First-principles data

HSE gives Cr2SnGeO8 [C2/m, #12] a theoretical Eg (direct) of 1.75 eV and a theoretical Eg^SOC of 1.75 eV.
HSE predicts that Cs2SrPu2O7 [I4/mmm, #139] has a theoretical Eg (direct) of 2.74 eV.